{"compound": "Hf5In3", "system": "(110) film, about 11 Å thick ({100} on the underlying cubic axes)", "method": "r²SCAN", "work function [eV]": 4.00}
{"compound": "β-Mn₃Al₉Si", "system": "Cr_Mn center, 1 of 6 replaced", "method": "r²SCAN", "substitution energy E_sub [eV]": 0.50}
{"compound": "rhombohedral PdNi₇", "space_group": "#166", "system": "(11-20) facet, t_film = 5.0 Å", "method": "PET-OMat-S (machine-learned potential)", "surface energy σ [J m⁻²]": 2.16}
{"compound": "tetragonal CaMg₂Cu₂", "space_group": "#139", "system": "(100) facet, t_film = 6.2 Å", "method": "HSE", "calculated VBM–CBM gap [eV]": 0.00}
{"compound": "orthorhombic CaTi₂N₃", "space_group": "#71", "system": "(010) facet, t_film = 10.3 Å", "method": "GGA-PBEsol", "work function [eV]": 2.99}
{"compound": "orthorhombic NbTe₅", "space_group": "#63", "method": "rVV10", "formation energy [eV/atom]": -0.15}
{"compound": "Y4ZnGa3", "space_group": "Pmm2", "system": "Li substituting for Ga (site 3 of 3), 1 in 12", "method": "HSE12", "electronic density of states near the Fermi level (within about 0.4 eV) [states/eV per atom]": 0.600}
{"compound": "monoclinic Ag₃Sn₄", "space_group": "#12", "system": "(001) facet, t_film = 5.5 Å", "method": "LDA", "electronic density of states near the Fermi level (within about 0.2 eV) [states/eV per atom]": 0.536}